PtMnPb2O6 (R-3, no. 148)
functional: PBEsol
total magnetic moment per atom: 0.30 μ_B/atom

Ga6TeSe2S3 (P3m1, no. 156), uniaxial [1-100] strain of +1.5%
functional: BEEF-vdW
V/N: 26.7 Å3/atom